First-principles data

CHF3 on bare tetragonal rutile SnO2(110) (associative (non-dissociative) adsorption at 0.78 nm⁻²) was studied in RPBE-D3//r2SCAN+rVV10 (remark: not checked against measurements; depends on the slab's thickness), where its E_ads (negative for stable adsorption) equals -0.38 eV. Within rev-vdW-DF2, Co/Si-terminated CoSi(100) precovered with 1.9 (EtCp) per nm², with Si3H8 adsorbed (cell cross-section 1.56 nm^2) (remark: this method missed its lab check on clean surfaces; it may split as it lands) is found to have an adsorption energy (negative values indicate binding) of -2.90 eV. Within r2SCAN+rVV10//rev-vdW-DF2, AlH3(N(CH3)3) adsorbed on Al/Sc-terminated Al3Sc(111) precovered with 3.4 N(CH3)2 per nm² (cell cross-section 1.16 nm^2) (remark: the same calculation in rev-vdW-DF2 missed its lab check on clean surfaces; the layer rearranges into a higher form than its reference, and a lower one may exist; an adsorbed state may be short-lived) is found to have an adsorption energy (negative values indicate binding) of -0.60 eV. Within rev-vdW-DF2, the Si-terminated HfSi(210) slab with SiFI3 adsorbed (bulk axes b < c < a) (remark: this method missed its lab check; an adsorbate has partly split; some starts fell apart, so it may be short-lived) is found to have an adsorption energy (negative values indicate binding) of -2.74 eV and a formation energy relative to HF(g), SiH4(g), HI(g) and H2(g) of -5.91 eV.